{"formula": "amorphous SiO2 with 4.1 OH groups per square nanometer", "case": "reaction O-H* + Hf(NEtMe)4 → O-Hf(NEtMe)3* + HNEtMe (first ligand exchange), 1.45 nm² slab cell", "xc": "rev-vdW-DF2//r2SCAN+rVV10", "remark": "r2SCAN+rVV10 missed its lab check on barriers; a barrierless path may exist; a lower path may exist; one patch of a glass that a learned potential made", "ΔE‡ (from the adsorbed state) [eV]": 0.12, "relative energy of the transition state (zero = separated reactants) [eV]": -1.19, "reverse barrier height with respect to the products in their adsorbed state [eV]": 0.96, "overall energy barrier including desorption (largest rise from any state to a later one) [eV]": 0.19}
{"formula": "Si(110), with one H on each top Si atom", "case": "reaction PH3 → PH2* + H* (opening one of the surface's Si-Si bonds), 1.25 nm² cell", "xc": "HSE06-D3(BJ)//r2SCAN+rVV10", "remark": "r2SCAN+rVV10 missed its lab check on barriers", "barrier height measured from the adsorbed state [eV]": 1.80, "ΔETS (vs. separated reactants) [eV]": 1.59}